[DD-r2SCAN] Si, platinum at a substitutional site adjacent to indium at a substitutional site (Pt(Si)–In(Si)), spin magnetic moments of 0 and 1 μB in charge states +1 and 0, respectively (remark: such values missed their lab check): spectral width of the emission at T = 0 K (h⁺ capture, initial q = 0) = 0.08 eV
[DFT-LDA] polar orthorhombic (Pca21) ZrO2 with Ga on 6.25% of the cation sites and compensating vacancies on 1.56% of the O sites, (001) film, -2% biaxial strain, Zr30Ga2O63 SQS cell, homogeneous polarization switching via Pbcm with O crossing the cation planes (remark: the same calculation in r2SCAN+rVV10 missed its lab check; real films switch at far lower fields): intrinsic Ec from the steepest slope of the path (forward) = 14.2 MV/cm, Ec,int from the path's maximum slope, backward direction = 12.2 MV/cm